First-principles data

crystal & symmetry & system & method & remark & result \\
\hline
VCeO₄Cl & C2/m & - & DFT-r2SCAN & - & gravimetric heat capacity at constant volume (298 K) 0.479 J/(g K) \\
Sr2AgO2F & R-3m & holes & r²SCAN + SOC & The holes are so heavy that they may hop rather than move in bands, which the calculation assumes & thermopower S with 1e+18 carriers/cm³ at room temperature 825 μV K⁻¹; thermopower S with 1e+19 carriers/cm³ at room temperature 626 μV K⁻¹; thermopower S with 1e+20 carriers/cm³ at room temperature 428 μV K⁻¹; thermopower S with 1e+21 carriers/cm³ at room temperature 227 μV K⁻¹ \\
KTeOF₃ & P4₂/n & - & DFT-r2SCAN & without LO-TO splitting & ω_max(Γ) 708 cm-1 \\
Dy2HfS5 & Pnma & at 600 K & DFT-r2SCAN & - & 50% quantile of the κ_L-weighted phonon frequency distribution for a 100 nm grain size 50 cm-1; 90% quantile of the κ_L-weighted phonon frequency distribution for a 100 nm grain size 126 cm-1 \\